Task: estimate the r2SCAN result for Sn<sub>3</sub>YAs<sub>4</sub> (Pm-3m).
Answer: formation energy per atom -0.44 eV/atom

Task: estimate the HSE06 result for Pd3Se2 (R32).
Answer: formation energy per atom -0.40 eV/atom

Q: What does PBEsol give for Au<sub>4</sub>TeSe<sub>5</sub> (I4/m)?
A: The formation energy per atom is 0.02 eV/atom.

Q: What does r2SCAN give for WMoO<sub>6</sub> (P-1)?
A: The formation energy per atom is -2.19 eV/atom.

Task: estimate the LDA+SOC result for Sn<sub>2</sub>ZnCuBa<sub>2</sub> (P-6m2) (remark: doubtful: it includes the strain energy of another functional's geometry).
Answer: formation energy per atom -0.45 eV/atom

Q: What does PBEsol give for Mo<sub>2</sub>W (Fmmm)?
A: The formation energy per atom is 0.00 eV/atom.

Q: What does HSE06 give for CuNiRuTa (Pmmm)?
A: The formation energy per atom is -0.24 eV/atom.

Q: What does rev-vdW-DF2 give for Ti<sub>4</sub>SiO (P2/m)?
A: The formation energy per atom is -1.05 eV/atom.

Q: What does PBEsol give for Sr4O3 (P-43m) (remark: doubtful: two programs disagree under PBEsol)?
A: The formation energy per atom is -2.24 eV/atom.

Q: What does LDA give for InSi2HS (P3m1)?
A: The formation energy per atom is -0.24 eV/atom.

Q: What does r2SCAN+SOC give for Ga<sub>2</sub>RbCsS<sub>4</sub> (C2)?
A: The formation energy per atom is -1.25 eV/atom.

Task: estimate the r2SCAN result for CdK<sub>2</sub>Br<sub>2</sub>Cl<sub>2</sub> (C2/m).
Answer: formation energy per atom -1.78 eV/atom

Q: What does OFR2 give for RhWTi<sub>2</sub> (P4/mmm)?
A: The formation energy per atom is -0.46 eV/atom.

Q: What does optB88-vdW give for AlAg<sub>4</sub>Y (F-43m)?
A: The formation energy per atom is -0.17 eV/atom.

Q: What does optB88-vdW give for AuKTe (F-43m)?
A: The formation energy per atom is -0.47 eV/atom.

Task: estimate the PBEsol result for NiCo<sub>2</sub>Ba<sub>6</sub>Ge<sub>3</sub> (Cm).
Answer: formation energy per atom -0.29 eV/atom

Q: What does RPA@PBEsol give for PtCu (P4/nmm) (remark: doubtful: it includes the strain energy of another functional's geometry)?
A: The formation energy per atom is -0.08 eV/atom.

Q: What does HSE06 give for Mo<sub>2</sub>W<sub>2</sub>Ge<sub>3</sub>Si<sub>5</sub> (P4mm)?
A: The formation energy per atom is -0.29 eV/atom.

Task: estimate the rSCAN result for AuLaSi (P6<sub>3</sub>mc) (remark: doubtful).
Answer: formation energy per atom -0.93 eV/atom

Task: estimate the LDA result for LiAuF4 (I4/mcm).
Answer: formation energy per atom -1.92 eV/atom

Task: estimate the PET-MAD-S 1.6 (machine-learned potential) result for K<sub>4</sub>HClBr<sub>2</sub> (P2/m).
Answer: formation energy per atom -1.66 eV/atom

Task: estimate the mBEEF result for TaCs3S2Po2 (Fmm2).
Answer: formation energy per atom -1.07 eV/atom

Q: What does PBEsol give for Mg2In2Br5Cl (I4/mmm)?
A: The formation energy per atom is -1.24 eV/atom.

Q: What does PET-OMat-S (machine-learned potential) give for AlPtRuMg (F-43m)?
A: The formation energy per atom is -0.67 eV/atom.